Calculated properties

With PBEsol, we obtain for a 2D sheet of AlScO₃ (remark: doubtful) an ionization potential of 7.97 eV.

Calculations on a sheet of SnS2 (+3% biaxial strain in its plane) with LDA yield an ionization potential of 7.10 eV.

With PBEsol, we obtain for a 2D sheet of ordered GaTe₀.₂₅Se₀.₂₅S₀.₅ (remark: doubtful) an ionization potential of 5.24 eV.

With HSE06@PBE, we obtain for a 2D sheet of ordered Sn₀.₅Ge₀.₅Bi₂Te₄ (under an in-plane biaxial strain of +2.4%) an ionization potential of 5.32 eV.

With PW91, we obtain for a sheet of MgI2 an ionization potential of 6.52 eV.

With HSE06@PBE, we obtain for a 2D sheet of AlN an ionization potential of 6.23 eV.

With rSCAN, we obtain for a 2D sheet of Bi₂Sb₄Te₉ (under an in-plane biaxial strain of -1%) an ionization potential of 5.27 eV.

Calculations on a sheet of Bi2Br3I3 with r2SCAN (remark: doubtful) yield an ionization potential of 7.05 eV.